Simulation summary

[HISS + transition-state theory with r2SCAN prefactors] hydrogen interstitial defect in a-Sn-Zn-O, Sn/Zn = 1/1, 155-atom sample no. 5 (remark: a learned potential made the glass; the activation energy is too high, to judge by measurements on In-Ga-Zn oxides): activation energy of the defect's diffusivity (charge +1, 100 to 400 °C) = 1.25 eV, log10 of the diffusivity's Arrhenius prefactor in cm²/s (charge +1, 100 to 400 °C) = -1.4
[DD-PBE0 + transition-state theory with r2SCAN prefactors] missing oxygen atom in amorphous In-Ga-Zn oxide with In, Ga and Zn in the atomic ratio 10:1:1, 177-atom sample no. 1 (remark: a learned potential made the glass; not checked against measurements; a lower path may be missing): activation energy of the defect's diffusivity (charge +2, 100 to 400 °C) = 1.79 eV, log10 of the diffusivity's Arrhenius prefactor in cm²/s (charge +2, 100 to 400 °C) = -0.1